DFT results

Crystal & Case & Functional & Remark & Result \\
\hline
SiI4 adsorbed on fluorinated monoclinic HfO2(-111), with 18.3 F per nm² & coverage 0.76 per nm², intact & RPBE-D3//r²SCAN+rVV10 & not checked against measurements; the surface is metastable, as it has a lower form & energy of adsorption, negative when adsorption is favorable -0.52 eV \\
clean Ru(0001) surface & reaction Hf(NEtMe)4 → C12H31HfN4* + H* (by C-H scission; Hf(NEtMe)4 = tetrakis(ethylmethylamido)hafnium) at a full inhibitor layer of bis(dimethylamino)dimethylsilane (bound by SiMe2(NMe2)2 → SiC6H17N2* + ½ H2; 1.9 per nm²), cell footprint 1.57 nm² & rev-vdW-DF2//r²SCAN+rVV10 & not checked against measurements; the inhibitors move aside, over an unknown barrier & transition-state level, with the zero of energy at the separated reactants 0.69 eV; energy barrier with respect to the adsorbed state 1.37 eV; E_TS(inhibited) − E_TS(uninhibited), each at its best site 3.39 eV; ΔE_r for forming the adsorbed products from the non-interacting reactants -0.04 eV \\